First-principles data

cesium palladium fluoride (Cs2PdF6) (Fm-3m), using the Rb2PdF6 cell parameters by LDA → harmonic average of the effective mass of holes over crystal directions 2.146 mₑ
CdS (P63mc) by LDA → harmonic average of the effective mass of holes over crystal directions 0.300 mₑ; vs lab value: CdS (wurtzite, P63mc): hole mass 0.8 m_e
Ca2TiSiO6 (P4/mmm), +1% uniaxial strain along [110], other dimensions held by LAK (remark: doubtful) → harmonic average of the effective mass of holes over crystal directions 1.152 mₑ
rhombohedral aluminium carbide, uniaxial ε_[1-100] = +2.4%, ε_⊥ = 0 by revPBE+D3(BJ) → harmonic average of the effective mass of holes over crystal directions 0.713 mₑ
LaSbAl2O6 (I-42m) by r²SCAN → harmonic average of the effective mass of holes over crystal directions 0.971 mₑ
YScGa4N6 (Cm), +1.2% biaxial strain in the (001) plane by PBE (remark: doubtful) → harmonic average of the effective mass of holes over crystal directions 2.224 mₑ
InGaSTe (Pm), ε_biax = +1.6% in the (001) plane by PBE (remark: doubtful) → harmonic average of the effective mass of holes over crystal directions 1.134 mₑ
Cs2Pb2Cl3Br3 (Cm), ε_biax = +1.6% in the (100) plane by LDA → harmonic average of the effective mass of holes over crystal directions 0.244 mₑ, energy relative to the unstrained structure 1.580 meV/atom, avg. in-plane stress (+ = tension) 0.467 GPa
SnSi6C7 (R3m), ε_biax = -2% in the (11-20) plane by PBE → harmonic average of the effective mass of holes over crystal directions 0.625 mₑ, energy relative to the unstrained structure 14.11 meV/atom, avg. in-plane stress (+ = tension) -10.15 GPa
rubidium lithium tantalum oxide (RbLiTa2O6) (Pmm2), under uniaxial strain of +2% in the [100] direction by PBE (remark: doubtful) → harmonic average of the effective mass of holes over crystal directions 1.777 mₑ
cadmium manganese telluride (CdMnTe2) (Cm), under biaxial strain of +1.5% in the (001) plane, other dimensions fixed by PBEsol (remark: doubtful) → harmonic average of the effective mass of holes over crystal directions 0.359 mₑ, energy relative to the unstrained structure 3.971 meV/atom
AlBN2 (P-4m2) by LDA (remark: doubtful) → harmonic average of the effective mass of holes over crystal directions 0.734 mₑ
tungsten molybdenum selenide (WMoSe4) (P-6m2), ε_biax = +1% in the (0001) plane by PBE+D3(BJ) → harmonic average of the effective mass of holes over crystal directions 0.820 mₑ, energy relative to the unstrained structure 2.609 meV/atom, avg. in-plane stress (+ = tension) 2.184 GPa
marcasite-type RuAs2 (Pnnm) by PBEsol → harmonic average of the effective mass of holes over crystal directions 0.282 mₑ
lanthanum bismuth aluminum oxide (La2BiAlO6) (C2/m) by LDA → harmonic average of the effective mass of holes over crystal directions 1.977 mₑ
cubic cesium lead trifluoride by r²SCAN → harmonic average of the effective mass of holes over crystal directions 0.363 mₑ